- TiRh2 (space group C2/m): r2SCAN formation energy -0.73 eV/atom
- Ba3SrCa4Sn2Si2 (space group Pm), 1 + 1 superlattice: PET-OMat-S (machine-learned potential) shear modulus (Hill average) 19.04 GPa, Young's modulus (Hill average) 46.84 GPa, highest zone-centre vibration of the computed cell 198.2 cm⁻¹, Poisson's ratio (Hill average) 0.230, longitudinal speed of sound in a polycrystal 3.799 km/s, transverse speed of sound in a polycrystal 2.249 km/s
- YLu intermetallic (space group P6̄m2, hexagonal), 3/3 superlattice: r2SCAN volume 31.2 Å³/atom
- barium strontium indium arsenide BaSr₃In₄As₄ (space group I4mm, tetragonal): HSE06 volume 32.1 Å³/atom
- V2SiGeO4 (space group R-3m), 1 + 1 superlattice: BEEF-vdW (remark: doubtful: it includes the strain energy of another functional's geometry) formation energy -1.61 eV/atom
- RhPtAg intermetallic (space group P2/m, monoclinic), 1/1 superlattice: BLYP density of states within about 0.4 eV of the Fermi level 1.360 states/eV per atom
- Ca₂MgBeSb₂H₂ (space group P3m1, trigonal), 3/3 superlattice: BLYP (remark: doubtful: it includes the strain energy of another functional's geometry) formation energy -0.57 eV/atom
- barium platinum copper antimonide Ba₂PtCuSb₂ (space group P6̄m2, hexagonal): LDA density of states within about 0.4 eV of the Fermi level 0.445 states/eV per atom